Q: What does r²SCAN give for Ta-doped MgZnO2 (Pmc2₁), 6.25% Ta_Mg, 1.3×10²¹ cm⁻³ (ordered alloy, periodic array of neutral dopants, at the undoped r2SCAN lattice, second-lowest competing form, site symmetry m) (remark: not checked against measurements)?
A: The ΔE with respect to the energetically preferred structure of site symmetry 1 is 0.46 eV, the mean NN distance d_NN of Ta is 1.998 Å, the min. NN distance of Ta is 1.881 Å, the maximum nearest-neighbour distance of Ta is 2.133 Å, the distance of Ta from the ideal lattice position is 0.36 Å and the total spin moment per impurity is 1 μ_B.